1. NiAl [Pm-3m], randomly distributed Sb_Al substitutional defects, 2.8 per 100 lattice sites, or 6% of the Al sites, atoms at rest, averaged over directions: PBEsol + Kubo-Greenwood residual resistivity ρ0 5.3 μΩ·cm, ρ_res/c (c = defect concentration) 1.9 μΩ cm per % of sites
2. Cr3Si [Pm-3n], site-exchange disorder, long-range order parameter 0.75, where 1 is ordered and 0 random, begun with parallel moments, atoms at rest, averaged over directions, two spin channels in parallel: PBEsol + Kubo-Greenwood (remark: not checked against measurements; spin mixing could raise it) residual resistivity ρ0 99.8 μΩ·cm
3. amorphous Ru65Zr35, melt-quenched, atoms at rest: PBEsol + Kubo-Greenwood (remark: the same calculation in r2SCAN missed its lab check on glasses; a learned potential made the glass) residual resistivity 128 μΩ·cm
4. Ta [Im-3m], randomly distributed Cu_Ta substitutional defects, 3.0 per 100 lattice sites, atoms at rest, averaged over directions: LDA + Kubo-Greenwood on PBEsol geometries residual resistivity ρ0 13.7 μΩ·cm, ρ_res/c (c = defect concentration) 4.6 μΩ cm per % of sites
5. Al3Sc [Pm-3m], randomly distributed Ge_Al substitutional defects, 5.8 per 100 lattice sites, or 8% of the Al sites, atoms at rest, averaged over directions: PBEsol + Kubo-Greenwood residual resistivity ρ0 13.6 μΩ·cm, ρ_res/c (c = defect concentration) 2.4 μΩ cm per % of sites